Q: What does HSE06 on r²SCAN+rVV10 geometries give for P21/c HfO2 with 12.5% of the cations replaced by Ce (unstressed, disorder represented by a single Hf28Ce4O64 quasirandom cell) (remark: not checked against measurements)?
A: The E_HOMO − E_HOMO(polar Pca2_1 phase), anion-aligned is 0.01 eV and the conduction-band-minimum shift from the polar Pca21 phase's value, anion-aligned is 0.07 eV.

Task: estimate the HSE06 on r²SCAN+rVV10 geometries result for antipolar orthorhombic (Pbca) ZrO2 with La on 6.25% of the cation sites and compensating vacancies on 1.56% of the O sites (stress-free, one quasi-random Zr30La2O63 cell) (remark: not checked against measurements).
Answer: E_HOMO − E_HOMO(polar Pca2_1 phase), anion-aligned -0.05 eV and conduction-band-minimum shift from the polar Pca21 phase's value, anion-aligned 0.04 eV

Task: estimate the HSE06 on r²SCAN+rVV10 geometries result for HfO2 in the monoclinic P21/c phase with cation-site fractions of 6.25% La and 6.25% Sc and a compensating O-site vacancy fraction of 3.12% (unstressed, disorder represented by a single Hf28La2Sc2O62 quasirandom cell) (remark: not checked against measurements).
Answer: E_HOMO − E_HOMO(polar Pca2_1 phase), anion-aligned -0.06 eV and conduction-band-minimum shift from the polar Pca21 phase's value, anion-aligned 0.54 eV

Q: What does HSE06 on r²SCAN+rVV10 geometries give for Zn-substituted Pbca HfO2 (antipolar orthorhombic), Zn/(all cations) = 9.38%, compensating O vacancy site fraction = 4.69% (unstressed, disorder represented by a single Hf29Zn3O61 quasirandom cell) (remark: not checked against measurements)?
A: The E_HOMO − E_HOMO(polar Pca2_1 phase), anion-aligned is -0.15 eV and the conduction-band-minimum shift from the polar Pca21 phase's value, anion-aligned is -0.10 eV.

Q: What does HSE06 on r²SCAN+rVV10 geometries give for tetragonal (P42/nmc) ZrO2 co-doped with 6.25 at.% Sc and 6.25 at.% Nb (cation basis) (unstressed, disorder represented by a single Zr28Sc2Nb2O64 quasirandom cell) (remark: not checked against measurements)?
A: The E_HOMO − E_HOMO(polar Pca2_1 phase), anion-aligned is -0.17 eV and the conduction-band-minimum shift from the polar Pca21 phase's value, anion-aligned is 0.02 eV.

Task: estimate the HSE06 on r²SCAN+rVV10 geometries result for (Y,Ti):Hf0.5Zr0.5O2, tetragonal P42/nmc, 6.25% Y plus 3.12% Ti cation-site substitution with compensating vacancies on 1.56% of O sites (unstressed, disorder represented by a single Zr15Hf14Y2TiO63 quasirandom cell) (remark: not checked against measurements).
Answer: E_HOMO − E_HOMO(polar Pca2_1 phase), anion-aligned -0.13 eV and conduction-band-minimum shift from the polar Pca21 phase's value, anion-aligned 0.81 eV

Task: estimate the HSE06 on r²SCAN+rVV10 geometries result for antipolar orthorhombic (Pbca) Hf0.5Zr0.5O2 co-doped with 3.12 cat.% La and 3.12 cat.% Ta (unstressed, disorder represented by a single Hf15Zr15LaTaO64 quasirandom cell) (remark: not checked against measurements).
Answer: E_HOMO − E_HOMO(polar Pca2_1 phase), anion-aligned -0.04 eV and conduction-band-minimum shift from the polar Pca21 phase's value, anion-aligned -0.07 eV

Q: What does HSE06 on r²SCAN+rVV10 geometries give for scandium and tantalum co-doped o-Hf0.5Zr0.5O2 (Pbcn), dopant contents 3.12% Sc and 3.12% Ta of cation sites (unstressed, disorder represented by a single Hf15Zr15ScTaO64 quasirandom cell) (remark: not checked against measurements)?
A: The E_HOMO − E_HOMO(polar Pca2_1 phase), anion-aligned is -0.40 eV and the conduction-band-minimum shift from the polar Pca21 phase's value, anion-aligned is 0.16 eV.

Task: estimate the HSE06 on r²SCAN+rVV10 geometries result for (Al,Ga):ZrO2, tetragonal P42/nmc, 6.25% Al plus 6.25% Ga cation-site substitution with compensating vacancies on 3.12% of O sites (unstressed, disorder represented by a single Zr28Al2Ga2O62 quasirandom cell) (remark: not checked against measurements; the polar phase is strongly distorted; the tetragonal cell is distorted, and is tetragonal only on average).
Answer: E_HOMO − E_HOMO(polar Pca2_1 phase), anion-aligned 0.08 eV and conduction-band-minimum shift from the polar Pca21 phase's value, anion-aligned -0.04 eV

Q: What does HSE06 on r²SCAN+rVV10 geometries give for tetragonal (P42/nmc) HfO2 with Y on 12.5% of the cation sites and compensating vacancies on 3.12% of the O sites, with the dopants filling adjacent cation planes in turn, normal to the polar phase's a axis (variable-cell relaxation to zero stress, Hf28Y4O62 supercell) (remark: not checked against measurements; the tetragonal cell is distorted, and is tetragonal only on average)?
A: The E_HOMO − E_HOMO(polar Pca2_1 phase), anion-aligned is 0.03 eV and the conduction-band-minimum shift from the polar Pca21 phase's value, anion-aligned is 0.48 eV.

Q: What does HSE06 on r²SCAN+rVV10 geometries give for tetragonal (P42/nmc) HfO2 with Er on 18.8% of the cation sites and compensating vacancies on 4.69% of the O sites (stress-free, one quasi-random Hf26Er6O61 cell) (remark: not checked against measurements; the polar phase is strongly distorted; the tetragonal cell is distorted, and is tetragonal only on average; nearer to cubic than to tetragonal; 4f levels left out)?
A: The E_HOMO − E_HOMO(polar Pca2_1 phase), anion-aligned is 0.05 eV and the conduction-band-minimum shift from the polar Pca21 phase's value, anion-aligned is 0.36 eV.

Task: estimate the HSE06 on r²SCAN+rVV10 geometries result for Mg-doped monoclinic Hf0.5Zr0.5O2 (P21/c) with Mg on 6.25% of cation sites and charge-compensating vacancies on 3.12% of O sites (unstressed, disorder represented by a single Hf15Zr15Mg2O62 quasirandom cell) (remark: not checked against measurements).
Answer: E_HOMO − E_HOMO(polar Pca2_1 phase), anion-aligned -0.04 eV and conduction-band-minimum shift from the polar Pca21 phase's value, anion-aligned -0.16 eV

Q: What does HSE06 on r²SCAN+rVV10 geometries give for monoclinic (P21/c) HfO2 with Si on 6.25% of the cation sites and uncompensated vacancies on 1.56% of the O sites (stress-free, one quasi-random Hf30Si2O63 cell) (remark: not checked against measurements)?
A: The E_HOMO − E_HOMO(polar Pca2_1 phase), anion-aligned is -1.75 eV and the conduction-band-minimum shift from the polar Pca21 phase's value, anion-aligned is -0.16 eV.

Q: What does HSE06 on r²SCAN+rVV10 geometries give for antipolar orthorhombic (Pbca) ZrO2 with La on 6.25% of the cation sites, Al on 6.25% of the cation sites and compensating vacancies on 3.12% of the O sites (stress-free, one quasi-random Zr28La2Al2O62 cell) (remark: not checked against measurements; the polar phase is strongly distorted)?
A: The E_HOMO − E_HOMO(polar Pca2_1 phase), anion-aligned is 0.02 eV and the conduction-band-minimum shift from the polar Pca21 phase's value, anion-aligned is -0.02 eV.

Q: What does HSE06 on r²SCAN+rVV10 geometries give for t-phase (P42/nmc) ZrO2 with Si dopants on 6.25% of cation sites filling adjacent cation planes in turn, planes normal to c in the polar phase (variable-cell relaxation to zero stress, Zr30Si2O64 supercell) (remark: not checked against measurements)?
A: The E_HOMO − E_HOMO(polar Pca2_1 phase), anion-aligned is -0.44 eV and the conduction-band-minimum shift from the polar Pca21 phase's value, anion-aligned is 0.13 eV.

Task: estimate the HSE06 on r²SCAN+rVV10 geometries result for monoclinic (P21/c) HfO2 with Dy on 18.8% of the cation sites and compensating vacancies on 4.69% of the O sites (stress-free, one quasi-random Hf26Dy6O61 cell) (remark: not checked against measurements; the polar phase is strongly distorted; 4f levels left out).
Answer: E_HOMO − E_HOMO(polar Pca2_1 phase), anion-aligned -0.05 eV and conduction-band-minimum shift from the polar Pca21 phase's value, anion-aligned -0.16 eV

Task: estimate the HSE06 on r²SCAN+rVV10 geometries result for Ti-doped antipolar orthorhombic Pbca HfO2 with 18.8% of the cation sites occupied by Ti (unstressed, disorder represented by a single Hf26Ti6O64 quasirandom cell) (remark: not checked against measurements).
Answer: E_HOMO − E_HOMO(polar Pca2_1 phase), anion-aligned -0.09 eV and conduction-band-minimum shift from the polar Pca21 phase's value, anion-aligned -0.14 eV

Q: What does HSE06 on r²SCAN+rVV10 geometries give for t-phase Hf0.5Zr0.5O2 (P42/nmc) with 6.25% Sc (cation-site basis) and 1.56% compensating O vacancies (O-site basis) (unstressed, disorder represented by a single Hf15Zr15Sc2O63 quasirandom cell) (remark: not checked against measurements)?
A: The E_HOMO − E_HOMO(polar Pca2_1 phase), anion-aligned is -0.13 eV and the conduction-band-minimum shift from the polar Pca21 phase's value, anion-aligned is 0.52 eV.

Task: estimate the HSE06 on r²SCAN+rVV10 geometries result for monoclinic (P21/c) HfO2 with Si on 3.12% of the cation sites and uncompensated vacancies on 1.56% of the O sites (stress-free, one quasi-random Hf31SiO63 cell) (remark: not checked against measurements).
Answer: E_HOMO − E_HOMO(polar Pca2_1 phase), anion-aligned -1.24 eV and conduction-band-minimum shift from the polar Pca21 phase's value, anion-aligned -0.57 eV

Task: estimate the HSE06 on r²SCAN+rVV10 geometries result for (La, Ta) co-doped monoclinic HfO2 (P21/c) with 12.5% La and 12.5% Ta on the cation sites (unstressed, disorder represented by a single Hf24La4Ta4O64 quasirandom cell) (remark: not checked against measurements; the polar phase is strongly distorted).
Answer: E_HOMO − E_HOMO(polar Pca2_1 phase), anion-aligned 0.12 eV and conduction-band-minimum shift from the polar Pca21 phase's value, anion-aligned -0.32 eV

Q: What does HSE06 on r²SCAN+rVV10 geometries give for Sn:HfO2, monoclinic P21/c, with Sn on 3.12% of cation sites and uncompensated V_O on 3.12% of O sites (unstressed, disorder represented by a single Hf31SnO62 quasirandom cell) (remark: not checked against measurements)?
A: The E_HOMO − E_HOMO(polar Pca2_1 phase), anion-aligned is -0.21 eV and the conduction-band-minimum shift from the polar Pca21 phase's value, anion-aligned is -0.08 eV.

Task: estimate the HSE06 on r²SCAN+rVV10 geometries result for tetragonal (P42/nmc) HfO2 with Al on 6.25% of the cation sites and F on 3.12% of the anion sites (stress-free, one quasi-random Hf30Al2O62F2 cell) (remark: not checked against measurements).
Answer: E_HOMO − E_HOMO(polar Pca2_1 phase), anion-aligned -0.06 eV and conduction-band-minimum shift from the polar Pca21 phase's value, anion-aligned -0.03 eV

Task: estimate the HSE06 on r²SCAN+rVV10 geometries result for non-polar orthorhombic (Pbcn) HfO2 with Zr on 50% of the cation sites, with the dopants filling adjacent cation planes in turn, normal to the polar phase's b axis (variable-cell relaxation to zero stress, Hf16Zr16O64 supercell) (remark: not checked against measurements).
Answer: E_HOMO − E_HOMO(polar Pca2_1 phase), anion-aligned -0.42 eV and conduction-band-minimum shift from the polar Pca21 phase's value, anion-aligned 0.11 eV

Task: estimate the HSE06 on r²SCAN+rVV10 geometries result for tetragonal (P42/nmc) ZrO2:Sc,F with Sc at a cation-site fraction of 6.25% and F at an anion-site fraction of 3.12% (unstressed, disorder represented by a single Zr30Sc2O62F2 quasirandom cell) (remark: not checked against measurements).
Answer: E_HOMO − E_HOMO(polar Pca2_1 phase), anion-aligned -0.16 eV and conduction-band-minimum shift from the polar Pca21 phase's value, anion-aligned 0.02 eV